DFT results

## half-Heusler ScNiSb [F-43m, no. 216], (110) facet, spin-unpolarized
r2SCAN results
surface energy σ: 1.52 J m-2

## α-ThSi2-type lanthanum digermanide [I4_1/amd, no. 141], (105) facet
r2SCAN results
surface energy σ: 0.60 J m-2

## CePd2Sn2 [P21/m], (103) surface
r2SCAN results
surface energy σ: 0.99 J m-2

## InAsTe3 [R3m, no. 160], (01-18) facet
r2SCAN results
surface energy σ: 0.18 J m-2